## a 5-atom Zn cluster on bare RuO2(110), lowest flat-lying form
PBEsol results
remark: the slab's magnetism may be an artefact
shortest Zn-Zn bond length in the cluster: 2.50 Å
d_min(O_surf): 1.89 Å
net atomic charge summed over the cluster, Bader method: 2.78 e
net spin magnetisation of the cluster by Hirshfeld partitioning: 0.0 Bohr magnetons
adhesion energy relative to the free cluster frozen in its supported geometry (positive = bound): 7.51 eV

## a 5-atom Zn cluster on Rh(111), lowest heaped or upright form
PBEsol results
shortest Zn-Zn bond length in the cluster: 2.48 Å
d_min(Rh_surf): 2.50 Å
net atomic charge summed over the cluster, Bader method: 1.03 e
net spin magnetisation of the cluster by Hirshfeld partitioning: 0.0 Bohr magnetons
adhesion energy relative to the free cluster frozen in its supported geometry (positive = bound): 8.82 eV

## Zn_3 cluster on monolayer MoSe2, lowest in energy among the heaped or upright isomers
r2SCAN+rVV10 results
remark: the heaped form may be barely stable, or a saddle
shortest Zn-Zn bond length in the cluster: 2.56 Å
d_min(Se_surf): 2.78 Å
net atomic charge summed over the cluster, Bader method: 0.36 e
net spin magnetisation of the cluster by Hirshfeld partitioning: 0.0 Bohr magnetons
adhesion energy relative to the free cluster frozen in its supported geometry (positive = bound): 0.54 eV

## a 3-atom Zn cluster on bare Ge(100), with buckled dimers (p(2×2)), lowest flat-lying form
r2SCAN+rVV10 results
remark: may include a change of the surface itself
shortest Zn-Zn bond length in the cluster: 2.45 Å
d_min(Ge_surf): 2.40 Å
net atomic charge summed over the cluster, Bader method: 0.70 e
net spin magnetisation of the cluster by Hirshfeld partitioning: 0.0 Bohr magnetons
adhesion energy relative to the free cluster frozen in its supported geometry (positive = bound): 4.04 eV

## a 2-atom Zn cluster on TiN(111), with a full layer of F in the places of the next N, lowest flat-lying form
r2SCAN+rVV10 results
remark: an idealized termination
shortest Zn-Zn bond length in the cluster: 2.94 Å
d_min(F_surf): 3.19 Å
net atomic charge summed over the cluster, Bader method: 0.07 e
net spin magnetisation of the cluster by Hirshfeld partitioning: 0.0 Bohr magnetons
adhesion energy relative to the free cluster frozen in its supported geometry (positive = bound): 0.25 eV

## a 2-atom Zn cluster on Cu(111), lowest flat-lying form
r2SCAN+rVV10 results
shortest Zn-Zn bond length in the cluster: 2.60 Å
d_min(Cu_surf): 2.41 Å
net atomic charge summed over the cluster, Bader method: 0.30 e
net spin magnetisation of the cluster by Hirshfeld partitioning: 0.0 Bohr magnetons
adhesion energy relative to the free cluster frozen in its supported geometry (positive = bound): 3.02 eV